orthorhombic AlB4N5 in No. 44, +2% equibiaxial strain in (001), other strain components zero | PBEsol+D3(BJ) | calculated band gap E_g: 3.10 eV